WYN₂(212) surface (space group Pnma)
functional: r²SCAN
WF: 3.48 eV